Formula; Symmetry; Method; Result
monoclinic NpAcRb2Se4; No. 10; r2SCAN+rVV10; "calculated least direct gap 1.00 eV; calculated band gap with spin-orbit coupling 0.84 eV"
tetragonal ordered CsCdAs0.5P0.5; No. 99; r2SCAN+rVV10 shifted to the HSE06 gap; "refractive index at 589 nm (across c) 3.40; refractive index at 589 nm (along c) 3.12"
orthorhombic Y3CAs; No. 63; r²SCAN; electrons outside the atoms per formula unit 0.12
ZrTi3Co2; Cmcm; r²SCAN; bulk modulus 141 GPa
orthorhombic Sn3Au2Sr2; No. 63; r²SCAN; "colour CIELAB (L*) 78; colour CIELAB (a*) -3; colour CIELAB (b*) 0.00; colour CIELAB (C*) 3"
Ni9CuZn2; P4/mmm; r²SCAN; "unscreened plasma energy of free electrons 5.31 eV; least unscreened plasma energy over polarisations 5.25 eV; lowest plasmon 10.96 eV; plasmonic quality −ε1/ε2 at 633 nm 0.61; sunlight absorbed by an opaque piece 29 %; daylight through a 10 nm film 26 %"
K4PaPu3O12; Im-3m; r2SCAN+U; formation energy -2.9 eV/atom
hexagonal Ta6O19Te2; No. 176; r2SCAN+rVV10 shifted to the HSE06 gap; "refractive index at long wavelengths 2.18; electronic permittivity 4.76; refractive index at 589 nm 2.25; birefringence at long wavelengths 0.005; birefringence at 589 nm 0.003; Abbe number 26"